First-principles data

Mo-Pd compound MoPd5 (P-62m)
functional: HISS
calculated band-gap energy: 0.0 eV